DFT results

Crystal, Case, Method, Remark, "E_B(Pt 4f7/2) (E_F = 0, calibrated to one experimental line) [eV]", Pt 4f7/2 CLS relative to the substrate component [eV]
bare Pt(111) surface, "surface Pt atom (bonded to 9 Pt, and to Ga of the adsorbate; 0.1 Å above the adsorbate-free surface's top heavy atom; one of 3 alike) beside reacted GaMe3 (split into CH3Ga (on Pt) and 2 × CH3 (on Pt)), at a coverage of 0.94/nm²", PBEsol ΔSCF on r²SCAN+rVV10 geometries, "its lab check passed, but had no case like this; other products may be lower", 71.01, -0.05